First-principles data

formula & system & theory & remark & orientationally averaged ε∞ \\
\hline
Pca2₁ Hf₀.₅Zr₀.₅O₂ with 6.25% Ga on cation sites and 3.12% F on anion sites & zero stress, one Hf₁₅Zr₁₅Ga₂O₆₂F₂ special quasirandom structure (SQS) & r²SCAN & not checked against measurements & 4.76 \\
tetragonal (P42/nmc) Hf0.5Zr0.5O2 with Ti on 18.8% of the cation sites & stress-free, one quasi-random Hf13Zr13Ti6O64 cell & r²SCAN & not checked against measurements; the tetragonal cell is distorted, and is tetragonal only on average; the cell is held, and may deform if free & 5.07 \\
monoclinic P21/c polymorph of ZrO₂ doped with aluminum (12.5% of metal sites, each cation plane normal to the polar phase's b axis filled before the adjacent one is started) and compensated by oxygen vacancies (3.12% of oxygen sites) & fully relaxed Zr₂₈Al₄O₆₂ supercell & HSE & not checked against measurements & 4.28 \\
polar o-ZrO₂ with 12.5% of the cations replaced by La and 3.12% of the O sites left vacant as compensation & zero stress, one Zr₂₈La₄O₆₂ special quasirandom structure (SQS) & DFT-LDA & not checked against measurements; the polar phase is strongly distorted & 5.38 \\
t-phase HfO₂ (P42/nmc) with 3.12% Ni (cation-site basis) and 1.56% compensating O vacancies (O-site basis) & zero stress, one Hf₃₁NiO₆₃ special quasirandom structure (SQS) & r2SCAN+rVV10 & not checked against measurements; the tetragonal cell is distorted, and is tetragonal only on average; the cell is held, and may deform if free; the atoms moved further after the cell was relaxed, which leaves some stress & 4.74 \\
polar o-ZrO₂ with 18.8% of the cations replaced by Cr and 4.69% of the O sites left vacant as compensation & zero stress, one Zr₂₆Cr₆O₆₁ special quasirandom structure (SQS) & r²SCAN & not checked against measurements; the polar phase is strongly distorted & 5.10 \\
polar orthorhombic HfO₂ (space group 29) with a cation-site Zr fraction of 75% & zero stress, one Zr₂₄Hf₈O₆₄ special quasirandom structure (SQS) & r2SCAN+rVV10 & not checked against measurements & 4.98 \\
tetragonal-phase ZrO₂ with space group P42/nmc & coherent with the (001) plane of the polar phase at -1% biaxial strain, in its own most stable orientation & r²SCAN & not checked against measurements & 5.08 \\
monoclinic ZrO₂, space group P21/c, doped with boron (6.25% of cation sites) and containing 1.56% compensating oxygen vacancies & zero stress, one Zr₃₀B₂O₆₃ special quasirandom structure (SQS) & HSE & not checked against measurements & 4.36 \\
monoclinic (P21/c) Hf0.5Zr0.5O2 with Sc on 6.25% of the cation sites and W on 3.12% of the cation sites & stress-free, one quasi-random Zr15Hf14Sc2WO64 cell & DFT-LDA & not checked against measurements & 5.23 \\
HfO₂, tetragonal, S.G. P42/nmc, cation sites 6.25% Y and 6.25% Ta & zero stress, one Hf₂₈Y₂Ta₂O₆₄ special quasirandom structure (SQS) & r2SCAN+rVV10 & not checked against measurements; the tetragonal cell is distorted, and is tetragonal only on average & 4.76 \\
tetragonal (P42/nmc) ZrO2 with N on 3.12% of the anion sites and compensating vacancies on 1.56% of the O sites & clamped to the polar phase's (001) plane at -2% biaxial strain, in its own lowest orientation, Zr32O61N2 cell & r2SCAN+rVV10 & not checked against measurements & 5.21 \\